the gas-phase reaction S(OMe)2 → S(OMe) + OMe was studied in r2SCAN-D4//PBE0-D3(BJ) (remark: not checked against measurements), where its bond dissociation enthalpy at 298 K equals 243.7 kJ mol⁻¹.
Within PBE0-D3(BJ), the gas-phase reaction SiCl3I → SiCl3 + I is found to have a bond dissociation enthalpy at 298 K of 292.5 kJ mol⁻¹ and a reaction entropy at a temperature of 298 K and a pressure of 1 bar of 138 J/(mol K).
the gas-phase reaction ZrCp2Br2 → ZrCp2Br + Br was studied in ωB97M(2)//PBE0-D3(BJ) (remark: not checked against measurements), where its bond dissociation enthalpy at 298 K equals 364.6 kJ mol⁻¹.
Within PBE0-D3(BJ), the gas-phase reaction BiMe2(SiMe3) → BiMe2 + SiMe3 (remark: not checked against measurements) is found to have a bond dissociation enthalpy at 298 K of 222.6 kJ mol⁻¹ and a reaction entropy at a temperature of 298 K and a pressure of 1 bar of 169 J/(mol K).